one layer of InSe placed on one layer of In2Se3 in its polar α phase, 1×1 cell on a 1×1 polar layer, mismatch taken up by the polar layer, as its dipole flips from pointing away from InSe to pointing at it / optB86b-vdW (remark: not checked against measurements) / energy change per unit area: 0.96 meV/Å² / Δ[φ(vacuum above) − φ(vacuum below)]: 2.211 V / change in the mean on-site electrostatic potential of InSe referenced to that of the polar layer: 1.053 V